DFT results

Within RPBE, Al diffusion along the coincidence interface of Cu(111) with Ta-terminated WC-type TaN(0001) (matched at 4:3 surface cells, rotated by 30°, TaN strained by -0.6% and -0.6%) (remark: the same calculation in r2SCAN missed its lab check; an idealized interface) is found to have a migration barrier of the Al_Cu–V_Cu complex in the [1̄01] direction of 0.53 eV and a migration barrier of the Al_Cu–V_Cu complex in the [12̄1] direction of 0.53 eV.
Within GGA-PBEsol, Al diffusion along the Σ17 (410)[001] symmetric tilt grain boundary in fcc Cu (remark: the same calculation in r2SCAN missed its lab check) is found to have a migration barrier of the Al_Cu–V_Cu complex in the [001] direction of 0.74 eV and an Em(Al_i) along [001], interstitial or interstitialcy of 0.48 eV.